Simulation summary

According to PET-OMat-S (machine-learned potential), B2 Cu2 S2 Se1 Te1 (C2, #5) has an enthalpy of formation of -0.12 eV/atom.
According to GGA-PBEsol, Ir4 Mn1 (I4/m, #87) (remark: not the ground state) has an enthalpy of formation of -0.09 eV/atom.
At the PET-OMat-S (machine-learned potential) level, In5 Ir1 (I4/mcm, #140) shows an enthalpy of formation of -0.10 eV/atom.
According to GGA-PBEsol, Sc3ZnS (Cmcm) has an enthalpy of formation of -0.97 eV/atom.
According to PET-OMat-S (machine-learned potential), Al3 Fe4 Ta1 (P4/mmm, #123) has an enthalpy of formation of -0.33 eV/atom.
According to SevenNet-0 (machine-learned potential), V5CrPd2 (P-4m2) has an enthalpy of formation of -0.13 eV/atom.
According to r²SCAN, Ag1 Au5 Cu10 (Immm, #71) has an enthalpy of formation of -0.03 eV/atom.
At the MACE-MPA-0 (machine-learned potential) level, Ba2AlSnAs (P21/m) shows an enthalpy of formation of -0.72 eV/atom.